Simulation summary

## Zn2HfO4 (space group #12)
r2SCAN+D3(BJ)-ATM results
energy of formation: -2.51 eV per atom

## TaNb3B2C2 (space group #8)
HSE06 hybrid DFT results
energy of formation: -0.43 eV per atom

## RbNaLi2Te2 (space group #99)
PET-OMat-S (machine-learned potential) results
energy of formation: -1.02 eV per atom

## LaAu2AgAl2 (space group P-3m1)
SevenNet-l3i5 (machine-learned potential) results
energy of formation: -0.57 eV per atom

## Ba4H4At3I (space group #107)
PET-MAD-S 1.6 (machine-learned potential) results
energy of formation: -1.40 eV per atom

## TiTaGe2 (space group #47)
DFT-LDA results
energy of formation: -0.27 eV per atom

## BeZnSe2 (space group #122)
PET-OMAD-S (machine-learned potential) results
energy of formation: -0.74 eV per atom

## CuAl3As2Te2 (space group #115)
GGA-PBEsol results
energy of formation: -0.35 eV per atom

## Cs2SrMnBr6 (space group #164)
DFT-LDA results
remark: doubtful: it includes the strain energy of another functional's geometry
energy of formation: -1.77 eV per atom

## CdAu2Zn (space group #123)
AM05 results
energy of formation: -0.16 eV per atom

## CaSn2Se3 (space group P-3m1)
r2SCAN meta-GGA results
energy of formation: -1.01 eV per atom

## Hf2ZrVN4 (space group #156)
DFT-LDA results
remark: doubtful: it includes the strain energy of another functional's geometry
energy of formation: -2.08 eV per atom

## InCdBiBr6 (space group #149)
GGA-PBEsol results
energy of formation: -0.88 eV per atom

## SrAu4Sb (space group #216)
r2SCAN meta-GGA results
energy of formation: -0.42 eV per atom

## RbLi2H3 (space group #71)
r2SCAN+D4 results
energy of formation: -0.40 eV per atom

## elpasolite Cs2LiYCl6 (space group Fm-3m)
DFT-LDA results
energy of formation: -2.38 eV per atom